Simulation summary

Compound; Symmetry; System; Theory; Remark; Result; experimental value
ordered LaRu2Si0.5Ge1.5N; Amm2, orthorhombic; -; DFT (LDA); doubtful: it includes the strain energy of another functional's geometry; ΔH_f -0.63 eV/atom; -
HgZn2Se3; I212121, orthorhombic; -; Stillinger-Weber (force field); without LO-TO splitting; highest optical phonon frequency at Γ 299 cm-1; -
ordered Sr0.5Ca0.5RuGe; P4mm, tetragonal; -; DFT-r2SCAN; -; "cell length a 4.352 Å; unit-cell edge length c 6.948 Å; calculated density 5.994 g/cc; average nearest-neighbor distance ⟨d_NN⟩ 2.677 Å; average bond length from Ge to its 4 closest atoms 2.485 Å"; -
ZrZnCu2Se4; I-42m, tetragonal; -; MACE-MPA-0 (machine-learned potential); -; B_0 56 GPa; -
La2CuGeAl6; P4mm, tetragonal; -; DFT-HSE06; -; computed band gap 0.00 eV; -
CaH4S2Br2; C2/m, monoclinic; -; DFT-HSE06; -; "calculated density 2.103 g/cc; average nearest-neighbor distance ⟨d_NN⟩ 1.806 Å; cell length a 8.713 Å; b 11.73 Å; unit-cell edge length c 4.195 Å; interaxial angle β in the conventional cell 99.28 °"; -
GdSnO; P4/nmm; -; DFT-PBEsol; -; "elastic stiffness constant C13 49.74 GPa; elastic stiffness constant C33 110.5 GPa; elastic stiffness constant C44 24.74 GPa; largest local spin magnetic moment μ_spin 6.830 μB; Poisson's ratio (Voigt–Reuss–Hill average) 0.313; longitudinal sound speed in the polycrystalline material 3.817 km s⁻¹"; -
CuPt-ordered GaP0.5As0.5; -; -; MS0; -; cell volume per atom 21.6 Å^3/atom; -
LiScC; F-43m; -; SCAN; -; ΔH_f -0.40 eV/atom; -
RhLaSi; P4/nmm, tetragonal; on the lattice of CaRhSi; DFT-HSE06; -; density of states within about 0.2 eV of the Fermi energy 0.643 states/eV per atom; -
zincblende HgSe; F-43m, cubic; -0.5% uniaxial strain along [111]; DFT-r2SCAN; -; "cell length a 6.180 Å; calculated density 7.868 g/cc; average nearest-neighbor distance ⟨d_NN⟩ 2.676 Å; shortest Hg nearest-neighbour distance 2.676 Å; longest Hg–neighbour distance in the first coordination sphere 2.676 Å; mean strain normal to the load axis 0.162 %"; "unstrained HgSe (tiemannite, F-43m): density 8.26 g/cm³ (given as specific gravity of mineral); unstrained HgSe (zincblende, F-43m): a = 6.08 Å"
ordered In2.5Al0.5P2Bi; P3m1, trigonal; -; DFT-PBEsol; -; ΔH_f -0.07 eV/atom; -